First-principles data

Task: estimate the r2SCAN+rVV10 result for an unsupported 5-cation-layer HfO2 (-111) slab cleaved from the monoclinic P21/c phase (surface oxygen replaced by fluorine (2 F per O), 2 O exchanged per side per 44 Å²) (remark: not checked against measurements).
Answer: mean cation–O bond length for 3-coordinate O at the surface 2.08 Å, average Bader charge on surface O atoms bonded to 3 cations -1.29 e, mean cation–O bond length for 4-coordinate O at the surface 2.18 Å and average Bader charge on surface O atoms bonded to 4 cations -1.34 e